PBEsol predicts that TaMo3C4 (tantalum molybdenum carbide) (Pm-3m) has a formation energy per atom of -0.14 eV/atom.
PET-OMAD-S (machine-learned potential) gives PtS2 (platinum sulfide) (P-3m1) (remark: doubtful: it includes the strain energy of another functional's geometry) a formation energy per atom of -0.43 eV/atom. As measured, it has a formation enthalpy of -26.64 kcal/mol, or -0.3851 eV/atom (298 K).
PBE gives LiNiAl2 intermetallic (Fm-3m) a formation energy per atom of -0.46 eV/atom.
PBE gives HfSiC2 (P3m1) a formation energy per atom of -0.12 eV/atom.
PBEsol predicts that Fe7Co intermetallic (Im-3m) has a formation energy per atom of -0.01 eV/atom.
LDA gives ScAlN2 (scandium aluminum nitride) (P-3m1) (remark: doubtful: it includes the strain energy of another functional's geometry) a formation energy per atom of -1.91 eV/atom.
PBEsol predicts that W3MoSi8 (tungsten molybdenum silicide) (Immm) has a formation energy per atom of -0.49 eV/atom.
PBE predicts that a 2D form of HfZrS4 (hafnium zirconium sulfide) has a formation energy per atom of -1.63 eV/atom.
PBEsol predicts that CsMgBiH6 (cesium magnesium bismuth hydride) (P3m1) has a formation energy per atom of 0.11 eV/atom.
r2SCAN+D3(BJ) predicts that SnSi2 (P6/mmm) has a formation energy per atom of 0.55 eV/atom.
PW91 predicts that RuCoPt2Si8 (ruthenium cobalt platinum silicide) (P4mm) (remark: doubtful: it includes the strain energy of another functional's geometry) has a formation energy per atom of -0.34 eV/atom.
PET-MAD-S 1.6 (machine-learned potential) gives PtSe (platinum selenide) (P42/m) a formation energy per atom of -0.36 eV/atom.
SCAN predicts that HfTaVC2 (hafnium tantalum vanadium carbide) (R3m) (remark: doubtful: it includes the strain energy of another functional's geometry) has a formation energy per atom of -0.64 eV/atom.
PBE+U gives TmV2F11 (I4/mcm) a formation energy per atom of -3.39 eV/atom.
PET-OMAD-S (machine-learned potential) predicts that Pt3SSe4Te (Cm) (remark: doubtful: it includes the strain energy of another functional's geometry) has a formation energy per atom of -0.10 eV/atom.
PBE gives Co2Cu2As (P2) a formation energy per atom of 0.17 eV/atom.
PBE+D3(BJ) predicts that Nb2S3Se (P3m1) has a formation energy per atom of -1.10 eV/atom.
PBEsol predicts that TiAlN2 (titanium aluminum nitride) (P-4m2) has a formation energy per atom of -1.32 eV/atom.
PW91 predicts that Sn7GeO8 (Cm) (remark: doubtful: it includes the strain energy of another functional's geometry) has a formation energy per atom of -1.14 eV/atom.
MACE-MPA-0 (machine-learned potential) gives InGa2AlP4 (indium gallium aluminum phosphide) (P-4m2) a formation energy per atom of -0.42 eV/atom.
PBE gives Tm2Mn3Rh9As7 (thulium manganese rhodium arsenide) (P-6) a formation energy per atom of -0.65 eV/atom.
PW91 predicts that NaGa2 intermetallic (I4/mmm) has a formation energy per atom of -0.09 eV/atom.
rev-vdW-DF2 gives AlPN2 (C2/m) a formation energy per atom of -0.63 eV/atom.
PBE gives Si2N2O (Cmc21) (remark: doubtful: it includes the strain energy of another functional's geometry) a formation energy per atom of -1.63 eV/atom. In experiments on it, the formation enthalpy is -925 kJ/mol (sinoite, 298.15 K).